DFT results

PdPtSi2S6 in Cm | r2SCAN+rVV10 | median energy of the optical transitions 5.498 eV
InAl2Ga2Sb5 in Imm2 | evGW0@r2SCAN | median energy of the optical transitions 4.170 eV
hexagonal ordered Ge1.5Si1.5N4 in P-6, No. 174, substitutional hafnium on the germanium site, 1 in 6 | TASK | median energy of the optical transitions 10.61 eV
triclinic AlIn5Ga6O18 in P1, No. 1 | HSEsol | median energy of the optical transitions 10.75 eV
FeAl3 in P42/mnm | mBJ | median energy of the optical transitions 2.779 eV
trigonal SrBi2O6 in P-31m, No. 162 | DFT-PBEsol | median energy of the optical transitions 7.062 eV
rhombohedral MgAsSe3 in R-3, No. 148 | SCAN+rVV10 | median energy of the optical transitions 4.837 eV
FrAg3S2 in P-3m1 | DFT-r2SCAN | median energy of the optical transitions 5.172 eV
Ge4SeTe3 in Pm | DFT-HSE06 (remark: doubtful) | median energy of the optical transitions 1.713 eV
monoclinic Ga5BAs6 in Pm, No. 6 | DFT-r2SCAN | median energy of the optical transitions 4.360 eV
SnGeC5Si in I-4 | DFT-HSE06 | median energy of the optical transitions 7.812 eV | energy of mixing from SnGe6Si and SnC6Si in the I-4 structure 48.96 meV/atom
tetragonal B2CSe in I-42d, No. 122 | DFT-r2SCAN | median energy of the optical transitions 6.952 eV
tetragonal NaGaO2 in I-42d, No. 122, substitutional lithium on the sodium site, 1 in 8 | DFT-r2SCAN | median energy of the optical transitions 10.07 eV
orthorhombic YLuO3 in Pnma, No. 62 | DFT-PBEsol | median energy of the optical transitions 8.310 eV
triclinic ordered K0.25Na0.75HS in P1, No. 1 | GW (G0W0 from HSE06) | median energy of the optical transitions 10.62 eV
monoclinic Cd5BeS3Te3 in Cm, No. 8 | DFT-PBEsol | median energy of the optical transitions 4.531 eV
chalcopyrite CdGeP2 in I-42d | r2SCAN+rVV10 | median energy of the optical transitions 4.039 eV
Ba2BiSbO6 in C2/m | DFT-r2SCAN | median energy of the optical transitions 7.596 eV | energy of mixing from BaBiO3 and BaSbO3 in the P-1 structure -141.3 meV/atom
FeSi-type OsSi in P213 | GW (G0W0 from PBEsol) | median energy of the optical transitions 3.932 eV
monoclinic CaH4O2BrCl in Cm, No. 8 | HSE06+BSE | median energy of the optical transitions 7.935 eV
orthorhombic TeSO4 in Ima2, No. 46 | DFT-HSE06 | median energy of the optical transitions 8.213 eV
rhombohedral WTeO6 in R-3, No. 148 | SCAN+rVV10 | median energy of the optical transitions 5.561 eV
orthorhombic Li2GeS3 in Imm2, No. 44 | DD-RSH-CAM | median energy of the optical transitions 8.156 eV
CsH2I in Pmmn | DFT-PBEsol | median energy of the optical transitions 7.207 eV
orthorhombic TeSeO4 in Ima2, No. 46 | DFT-PBEsol | median energy of the optical transitions 6.025 eV
K2Li2TiS4 in P1 | mBEEF | median energy of the optical transitions 5.735 eV
rhombohedral TlLaCu2Cl6 in R-3, No. 148 | DFT-HSE06 | median energy of the optical transitions 9.550 eV
tetragonal In2CrO6 in I-42m, No. 121 | DFT-PBEsol | median energy of the optical transitions 5.198 eV
tetragonal YScNb2O8 in I-4, No. 82 | DFT-PBEsol | median energy of the optical transitions 7.437 eV | energy of mixing from YNbO4 and ScNbO4 in the I41/a structure 12.37 meV/atom
monoclinic Cd2Zn3HgS3Se3 in Cm, No. 8 | SOGGA11-X | median energy of the optical transitions 8.446 eV
tetragonal SnTiO3 | DFT-HSE06 | median energy of the optical transitions 7.596 eV
monoclinic CsRb2Au3Sb2 in C2/m, No. 12 | r2SCAN0 | median energy of the optical transitions 4.254 eV